1. chlorine outdiffusion at the molybdenum (111) surface, 1.9 Cl atoms/nm² coverage, out of the favoured site 2.15 to 4.3 Å below the surface into the favoured surface site: r²SCAN+rVV10 on rescaled rev-vdW-DF2 geometries (remark: not checked against measurements; the saddle leads to a state with a displaced host atom; not the effective barrier, as the route passes a lower minimum that would trap the atom) energy of the saddle point relative to the starting site, without zero-point energy 0.41 eV
2. F migration (inward) at TaSi2(10-12) (Si termination), 4.9 at./nm² of adsorbed F (5 per simulation cell), weakest-bound atom migrating from the shallower (≤ 2.15 Å) to the deeper (2.15–4.3 Å) subsurface region, most stable site in each, others as surface spectators: BEEF-vdW on rescaled rev-vdW-DF2 geometries (remark: not checked against measurements; a host atom moved far off its site; a lower route may have been missed; the saddle leads to a state with a displaced host atom; not the effective barrier, as the route passes a lower minimum that would trap the atom) energy of the saddle point relative to the starting site, without zero-point energy 1.02 eV